Simulation summary

Formula, Symmetry, Theory, Result
CaNi5Ga2, Immm, r2SCAN, shortest Ni–Ga distance 2.30 Å; shortest Ca–Ga distance 2.98 Å
Y2PtZn, P2_1/m, r2SCAN, shortest Pt–Zn distance 2.80 Å; shortest Y–Pt distance 2.90 Å
Sr2CaIrO6, Fm-3m, r2SCAN, shortest Ir–O distance 1.91 Å; shortest Ca–O distance 2.20 Å; shortest Sr–O distance 2.91 Å
K2TlRuBr6, P-1, r2SCAN+rVV10, shortest Ru–Br distance 2.51 Å; shortest Tl–Br distance 3.14 Å; shortest K–Br distance 3.29 Å
Nb2MoRh, P4/mmm, r2SCAN, shortest Nb–Mo distance 2.77 Å; shortest Nb–Rh distance 2.77 Å
ZrCo4Si2, P4_2/mnm, r2SCAN, shortest Co–Si distance 2.30 Å; shortest Zr–Si distance 2.77 Å
Tl2SrCl4, P4_122, r2SCAN+rVV10, shortest Sr–Cl distance 2.85 Å; shortest Tl–Cl distance 3.10 Å
Sr5Zn2Ga5, C2/m, r2SCAN, shortest Zn–Ga distance 2.57 Å; Ga–Ga nearest-neighbor distance 2.72 Å; shortest Sr–Zn distance 3.25 Å
ScMn2SiC, Cmcm, r2SCAN, shortest Mn–C distance 1.80 Å; shortest Mn–Si distance 2.33 Å; shortest Sc–C distance 2.50 Å
Rb4OTe, Cmcm, r2SCAN+rVV10, shortest Rb–O distance 2.54 Å; shortest Rb–Te distance 3.69 Å
Hf2MnCo3, P6_3/mmc, r2SCAN, Co–Co nearest-neighbor distance 2.44 Å; shortest Mn–Co distance 2.45 Å; shortest Hf–Co distance 2.79 Å
Sc3PuS4, R-3m, r2SCAN, shortest Sc–S distance 2.60 Å; shortest Pu–S distance 2.81 Å